Simulation summary

rMS-RPBEl run on alpha′-InAg₃ finished: electronic DOS in a window of about ±0.2 eV centered on the Fermi energy = 0.291 states/eV per atom, Fermi-surface average of vF = 12.74 10⁵ m/s